{"compound": "tetragonal Fe2Sc3B2N3", "space_group": "I4/mmm", "method": "r²SCAN", "imaginary part of the interband dielectric function at 3 eV": 12, "imaginary part of the interband dielectric function at 5 eV": 6.5}
{"compound": "Sc2RuGa", "space_group": "P4/mmm", "method": "r²SCAN", "imaginary part of the interband dielectric function at 3 eV": 15, "imaginary part of the interband dielectric function at 5 eV": 11}
{"compound": "tetragonal HfRhAu2", "space_group": "P4/nmm", "method": "r²SCAN", "imaginary part of the interband dielectric function at 3 eV": 15, "imaginary part of the interband dielectric function at 5 eV": 11}
{"compound": "AuGeSe", "space_group": "Pca21", "method": "r²SCAN", "imaginary part of the interband dielectric function at 3 eV": 15, "imaginary part of the interband dielectric function at 5 eV": 7.1}
{"compound": "tetragonal TbNi2Sb2", "space_group": "P4/nmm", "method": "r²SCAN", "imaginary part of the interband dielectric function at 3 eV": 11, "imaginary part of the interband dielectric function at 5 eV": 8.1}
{"compound": "RhSe", "space_group": "R3m", "method": "r²SCAN", "imaginary part of the interband dielectric function at 0.5 eV": 35, "imaginary part of the interband dielectric function at 0.75 eV": 36, "imaginary part of the interband dielectric function at 1 eV": 31, "imaginary part of the interband dielectric function at 1.25 eV": 27, "imaginary part of the interband dielectric function at 1.5 eV": 20, "imaginary part of the interband dielectric function at 2 eV": 17}
{"compound": "La2CuAu3Al4", "space_group": "P-4m2", "method": "r²SCAN", "imaginary part of the interband dielectric function at 3 eV": 7.4, "imaginary part of the interband dielectric function at 5 eV": 8.9}
{"compound": "RhPtZnGa", "space_group": "Pmmm", "method": "r²SCAN", "imaginary part of the interband dielectric function at 3 eV": 12, "imaginary part of the interband dielectric function at 5 eV": 6.7}
{"compound": "tetragonal Mg2CuAl", "space_group": "P4mm", "method": "r²SCAN", "imaginary part of the interband dielectric function at 3 eV": 6.7, "imaginary part of the interband dielectric function at 5 eV": 2.4}
{"compound": "orthorhombic Sc3Hf4Zr", "space_group": "Pmm2", "method": "r²SCAN", "imaginary part of the interband dielectric function at 3 eV": 16, "imaginary part of the interband dielectric function at 5 eV": 6.1}
{"compound": "rhombohedral ScMgPd4In2", "space_group": "R-3m", "method": "r²SCAN", "imaginary part of the interband dielectric function at 3 eV": 10, "imaginary part of the interband dielectric function at 5 eV": 7.5}
{"compound": "monoclinic LaY5Te6", "space_group": "C2/m", "method": "r2SCAN+rVV10", "imaginary part of the interband dielectric function at 0.5 eV": 16, "imaginary part of the interband dielectric function at 0.75 eV": 5.0, "imaginary part of the interband dielectric function at 1 eV": 3.0, "imaginary part of the interband dielectric function at 1.25 eV": 2.5, "imaginary part of the interband dielectric function at 1.5 eV": 2.7, "imaginary part of the interband dielectric function at 2 eV": 2.9}
{"compound": "rhombohedral Sr2RhPdAl6", "space_group": "R-3m", "method": "r²SCAN", "imaginary part of the interband dielectric function at 3 eV": 14, "imaginary part of the interband dielectric function at 5 eV": 5.2}
{"compound": "tetragonal VMoIr2", "space_group": "P4/mmm", "method": "r²SCAN", "imaginary part of the interband dielectric function at 0.5 eV": 33, "imaginary part of the interband dielectric function at 0.75 eV": 20, "imaginary part of the interband dielectric function at 1 eV": 25, "imaginary part of the interband dielectric function at 1.25 eV": 37, "imaginary part of the interband dielectric function at 1.5 eV": 33, "imaginary part of the interband dielectric function at 2 eV": 35}
{"compound": "Pt3Zn2Ga", "space_group": "Cmmm", "method": "r²SCAN", "imaginary part of the interband dielectric function at 0.5 eV": 17, "imaginary part of the interband dielectric function at 0.75 eV": 11, "imaginary part of the interband dielectric function at 1 eV": 13, "imaginary part of the interband dielectric function at 1.25 eV": 14, "imaginary part of the interband dielectric function at 1.5 eV": 12, "imaginary part of the interband dielectric function at 2 eV": 10}
{"compound": "orthorhombic LaNiGa2", "space_group": "Cmmm", "method": "r²SCAN", "imaginary part of the interband dielectric function at 3 eV": 11, "imaginary part of the interband dielectric function at 5 eV": 8.8}
{"compound": "tetragonal Sc3HfZn4", "space_group": "P4/mmm", "method": "r²SCAN", "imaginary part of the interband dielectric function at 3 eV": 13, "imaginary part of the interband dielectric function at 5 eV": 6.2}
{"compound": "half-Heusler UPtSn", "method": "r²SCAN", "imaginary part of the interband dielectric function at 3 eV": 9.7, "imaginary part of the interband dielectric function at 5 eV": 15}
{"compound": "tetragonal ScFe4P2", "space_group": "P4_2/mnm", "method": "r²SCAN", "imaginary part of the interband dielectric function at 3 eV": 12, "imaginary part of the interband dielectric function at 5 eV": 8.5}
{"compound": "hexagonal AuTaS2", "space_group": "P-6m2", "method": "r²SCAN", "imaginary part of the interband dielectric function at 3 eV": 7.8, "imaginary part of the interband dielectric function at 5 eV": 9.8}
{"compound": "orthorhombic SrCaPtAg", "space_group": "Amm2", "method": "r²SCAN", "imaginary part of the interband dielectric function at 0.5 eV": 19, "imaginary part of the interband dielectric function at 0.75 eV": 14, "imaginary part of the interband dielectric function at 1 eV": 9.3, "imaginary part of the interband dielectric function at 1.25 eV": 10, "imaginary part of the interband dielectric function at 1.5 eV": 18, "imaginary part of the interband dielectric function at 2 eV": 14}
{"compound": "rhombohedral Ca2Zn12Al5", "space_group": "R-3m", "method": "r²SCAN", "imaginary part of the interband dielectric function at 0.5 eV": 101, "imaginary part of the interband dielectric function at 0.75 eV": 60, "imaginary part of the interband dielectric function at 1 eV": 63, "imaginary part of the interband dielectric function at 1.25 eV": 60, "imaginary part of the interband dielectric function at 1.5 eV": 64, "imaginary part of the interband dielectric function at 2 eV": 40}
{"compound": "tetragonal La2IrPd3Sn4", "space_group": "P-4m2", "method": "r²SCAN", "imaginary part of the interband dielectric function at 3 eV": 8.7, "imaginary part of the interband dielectric function at 5 eV": 7.9}
{"compound": "orthorhombic ZrTaIr2", "space_group": "Pmma", "method": "r²SCAN", "imaginary part of the interband dielectric function at 0.5 eV": 58, "imaginary part of the interband dielectric function at 0.75 eV": 40, "imaginary part of the interband dielectric function at 1 eV": 30, "imaginary part of the interband dielectric function at 1.25 eV": 27, "imaginary part of the interband dielectric function at 1.5 eV": 23, "imaginary part of the interband dielectric function at 2 eV": 25}
{"compound": "tetragonal ScPd5Si", "space_group": "P4/mmm", "method": "r²SCAN", "imaginary part of the interband dielectric function at 0.5 eV": 0.54, "imaginary part of the interband dielectric function at 0.75 eV": 3.2, "imaginary part of the interband dielectric function at 1 eV": 19, "imaginary part of the interband dielectric function at 1.25 eV": 25, "imaginary part of the interband dielectric function at 1.5 eV": 26, "imaginary part of the interband dielectric function at 2 eV": 32}
{"compound": "tetragonal Sr2Pd3ZnSb4", "space_group": "P-4m2", "method": "r²SCAN", "imaginary part of the interband dielectric function at 0.5 eV": 73, "imaginary part of the interband dielectric function at 0.75 eV": 34, "imaginary part of the interband dielectric function at 1 eV": 22, "imaginary part of the interband dielectric function at 1.25 eV": 17, "imaginary part of the interband dielectric function at 1.5 eV": 10, "imaginary part of the interband dielectric function at 2 eV": 7.2}
{"compound": "tetragonal CuZn6Ga", "space_group": "P4/mmm", "method": "r²SCAN", "imaginary part of the interband dielectric function at 0.5 eV": 169, "imaginary part of the interband dielectric function at 0.75 eV": 97, "imaginary part of the interband dielectric function at 1 eV": 43, "imaginary part of the interband dielectric function at 1.25 eV": 21, "imaginary part of the interband dielectric function at 1.5 eV": 14, "imaginary part of the interband dielectric function at 2 eV": 6.9}
{"compound": "TaSeBr", "space_group": "C2/m", "method": "r2SCAN+rVV10", "imaginary part of the interband dielectric function at 3 eV": 2.6, "imaginary part of the interband dielectric function at 5 eV": 6.3}
{"compound": "monoclinic Ba4GeSeBr2", "space_group": "P2/m", "method": "r2SCAN+rVV10", "imaginary part of the interband dielectric function at 0.5 eV": 3.7, "imaginary part of the interband dielectric function at 0.75 eV": 4.1, "imaginary part of the interband dielectric function at 1 eV": 4.9, "imaginary part of the interband dielectric function at 1.25 eV": 4.7, "imaginary part of the interband dielectric function at 1.5 eV": 4.0, "imaginary part of the interband dielectric function at 2 eV": 3.3}
{"compound": "Bi2Te3-type In2Te3", "space_group": "R-3m", "method": "r2SCAN+rVV10", "imaginary part of the interband dielectric function at 3 eV": 13, "imaginary part of the interband dielectric function at 5 eV": 9.6}
{"compound": "tetragonal Pd6BiSb", "space_group": "P4/mmm", "method": "r²SCAN", "imaginary part of the interband dielectric function at 3 eV": 11, "imaginary part of the interband dielectric function at 5 eV": 7.2}
{"compound": "tetragonal Ta3PdCu", "space_group": "I4mm", "method": "r²SCAN", "imaginary part of the interband dielectric function at 3 eV": 22, "imaginary part of the interband dielectric function at 5 eV": 13}